Nb4C3S (R-3m) by DFT-r2SCAN -> theoretical E_gap 0.0 eV
TcO2F3 (P21/c) by DFT-HSE06 -> theoretical E_gap 4.3 eV
Ca3SnS4 (Pm-3m) by DFT-HSE06 -> theoretical E_gap 0.3 eV
wurtzite aluminum nitride (P63mc) by DFT-r2SCAN -> theoretical E_gap 4.9 eV; vs measured: band gap = 6.2 eV (2H, 300 K)
KHg(CN)2I (Cmcm) by DFT-HSE06 -> theoretical E_gap 3.5 eV
ordered Ge0.5Si0.5Sb0.5P1.5 (Pnma) by r2SCANh -> theoretical E_gap 2.0 eV
CaHg2TiCl6 (Fm-3m) by DFT-HSE06 -> theoretical E_gap 0.9 eV
LaBiSb2O8 (C2) by G0W0 with spin-orbit coupling -> theoretical E_gap 4.5 eV